Simulation summary

Formula  Space group  Functional  Transverse speed of sound in a polycrystal [km/s]  Elastic Debye temperature [K]
GeC3O8  C2  DFT-PBEsol  4.574  723.7